DFT results

[rev-vdW-DF2] amorphous SiO2 with 4.1 OH per nm², band of the O-H stretch of weakly hydrogen-bonded OH bonded to Si (one mode per cell) at the reacting site before the step O-H* + (O)2Hf(C5H5)(NMe2)* → (O)3Hf(C5H5)* + HNMe2 (earlier: HfCp(NMe2)3 binds at O-H and loses NMe2 as HNMe2, then the grafted group loses NMe2 as HNMe2 to another O-H), 1.5 nm² cell (remark: one small patch, and a learned potential made the glass): mean length of the stretching bonds = 0.976 Å